DFT results

hybrid DFT (HSE06) run on SrAlTaO5 (C2/c) finished: calculated smallest direct gap = 5.67 eV, density ρ = 5.86 g/cm3, formation energy with respect to competing phases = -5 meV per atom
DFT (r2SCAN) run on perovskite KCuF3 (I4/mcm) finished: density ρ = 4.00 g/cm3, formation energy with respect to competing phases = -32 meV per atom, cohesive energy (E_coh) = 3.87 eV per atom
HSE06 with spin-orbit coupling run on K3LuBr6 (R-3c) finished: HSE06+SOC band gap = 5.76 eV, HSE06 spin splitting at the valence band maximum = 0.000 meV, VBM Rashba splitting coefficient calculated with HSE06 = 0.00 eV Å, CB-edge spin splitting Δc from HSE06 = 0.000 meV, Rashba parameter at the conduction band minimum (HSE06) = 0.00 eV Å, HSE06 VBM valley splitting = 0.000 meV
DFT (r2SCAN) run on Cs2RhF7 (Fmmm) finished: V/N = 19.2 Å³ per atom
PBE0 run on matlockite-type SrBrF finished: V/N = 22.1 Å³ per atom
diffusion Monte Carlo on cohesion (with LDA's fixed nodes) run on CaAs2O6 (P-31m) finished: DMC atomization energy per atom = 4.74 eV per atom
DFT (r2SCAN) run on Cs15Fe2O3 (P321) finished: V/N = 95.3 Å³ per atom
DFT (r2SCAN) run on Li7Ni2Rh5B4 (Amm2) finished: density ρ = 5.75 g/cm3, formation energy with respect to competing phases = 12 meV per atom, cohesive energy (E_coh) = 4.40 eV per atom, electronic density of states at the Fermi level N(EF) = 0.28 per eV per atom
r²SCAN+rVV10 run on InAlS3 (R3m) finished: V/N = 21.8 Å³ per atom
DFT (r2SCAN) run on SrTa2O6 (P63/mcm) finished: static relative permittivity = 16.0; vs expt.: SrTa2O6 (phase not stated): static permittivity 110
DFT (r2SCAN) run on K3Ni2F7 (I4/mmm) finished: magnetization M = 0.00 μB/atom
hybrid DFT (HSE06) run on CsCu3Se2 (C2/c) finished: formation energy = -0.58 eV per atom
G0W0@r²SCAN run on KHSO5·H2O (C2/c) finished: calculated minimum direct gap minus fundamental gap from G0W0, excluding exciton binding = 0.00 eV
DFT (r2SCAN) run on MnZn (I4122) finished: magnetization M = 0.00 μB/atom
DFT (PBE) run on ArAl2F6 (Fd-3m) finished: formation energy = -3.10 eV per atom
r²SCAN+U+rVV10 run on MnTiCl4 (P2/m) finished: density ρ = 2.96 g/cm3, formation energy with respect to competing phases = -1 meV per atom
r²SCAN+rVV10 run on Be2VO4H (P-3m1) finished: formation energy = -2.52 eV per atom
DFT (r2SCAN) run on cubic GaV4S8 finished: magnitude of the spin polarization at the Fermi level = 100 %, FM stabilisation energy against the most favourable competing order = 13 meV per magnetic atom
DFT (r2SCAN) run on MnRuF6 (P-1) finished: formation energy = -2.37 eV per atom
DFT (r2SCAN) run on Na6Ru3O10 (C2) finished: V/N = 11.8 Å³ per atom
DFT (r2SCAN) run on TcGaGe (I4mm) finished: density ρ = 9.29 g/cm3, cohesive energy (E_coh) = 4.58 eV per atom
hybrid DFT (HSE06) run on Be3(SO4)2Cl2 (Fdd2) finished: calculated smallest direct gap = 7.99 eV, density ρ = 1.95 g/cm3, formation energy with respect to competing phases = 45 meV per atom
DFT (r2SCAN) run on YAuGe (Imm2) finished: formation energy = -0.88 eV per atom
r²SCAN+U run on K3Cr4F12 (Pm) finished: formation energy = -2.92 eV per atom
DFT (PBE) run on SnP2O6 (C2) finished: magnetization M = 0.00 μB/atom
r²SCAN+U run on Na2Ni3O5 (C2/m) finished: density ρ = 5.23 g/cm3, formation energy with respect to competing phases = 42 meV per atom, electronic density of states at the Fermi level N(EF) = 0.19 per eV per atom
r²SCAN+rVV10 run on LaO(OH) (P63mc) finished: density ρ = 5.80 g/cm3, formation energy with respect to competing phases = 122 meV per atom, cohesive energy (E_coh) = 5.76 eV per atom; vs expt.: LaO(OH) (monoclinic, P21/m): density 5360 kg/m³, or 5.36 g/cm³
hybrid DFT (HSE06) run on ilmenite-type MgSnO3 (R-3) finished: calculated smallest direct gap = 4.83 eV, density ρ = 5.64 g/cm3
DFT (r2SCAN) run on Ba3ScSe4F (I4/mcm) finished: magnetization M = 0.00 μB/atom
DFT (r2SCAN) run on IrAlSi (P4/nmm) finished: formation energy = -0.55 eV per atom
r²SCAN+rVV10 run on SrTe2 (I4/mcm) finished: magnetization M = 0.00 μB/atom
hybrid DFT (HSE06) run on EuTcH8 (I4mm) finished: V/N = 9.6 Å³ per atom